First-principles data

Calculations on orthorhombic Ta$_2$NbGe$_6$ (C222) with DFT (PBE) yield a D(E) averaged from about 0.2 eV below to about 0.2 eV above E$_F$ of 0.389 states/eV per atom.

Calculations on the (111) face of AuCu3-type ScPd$_3$ (6.8 Å film) with DFT (PBEsol) yield a D(E) averaged from about 0.2 eV below to about 0.2 eV above E$_F$ of 0.646 states/eV per atom.

With DFT (PBEsol), we obtain for trigonal Nb$_2$CN (P-3m1) a D(E) averaged from about 0.2 eV below to about 0.2 eV above E$_F$ of 0.426 states/eV per atom and an average band velocity magnitude at E$_F$ of 4.568 10⁵ m/s.

With DFT (r2SCAN), we obtain for the (11-20) face of trigonal FeNiTe$_2$ (P-3m1) (7.8 Å film) (remark: doubtful) a D(E) averaged from about 0.2 eV below to about 0.2 eV above E$_F$ of 0.800 states/eV per atom.

Calculations on hexagonal Ni$_3$Sn with DFT (PBE) (remark: doubtful) yield a D(E) averaged from about 0.2 eV below to about 0.2 eV above E$_F$ of 0.631 states/eV per atom.

Calculations on the (10-10) surface of HfN (P63/mmc) (8.1 Å film) with DFT (PBE) yield a D(E) averaged from about 0.2 eV below to about 0.2 eV above E$_F$ of 0.345 states/eV per atom.

Calculations on the (111) face of AuCu3-type LaTl$_3$ (5.5 Å film) with PW91 yield a D(E) averaged from about 0.2 eV below to about 0.2 eV above E$_F$ of 0.656 states/eV per atom.

With DFT (PBEsol), we obtain for hexagonal HfZrN$_2$ (P-6m2) a D(E) averaged from about 0.2 eV below to about 0.2 eV above E$_F$ of 0.258 states/eV per atom, a Hill-averaged shear modulus G$_H$ of 164.8 GPa, a VRH-averaged elastic modulus E of 411.9 GPa, an elastic constant C$_{11}$ of 528.6 GPa, an elastic constant C$_{12}$ of 152.8 GPa and an elastic constant C$_{13}$ of 135.5 GPa.